DFT results

When K2OsTaO6 (P63/mmc) is calculated with DFT (r2SCAN), the heat of formation is -2.2 eV atom⁻¹. When Cu₂MnFeS₄ (I4̄) is calculated with DFT (r2SCAN), the heat of formation is -0.6 eV atom⁻¹.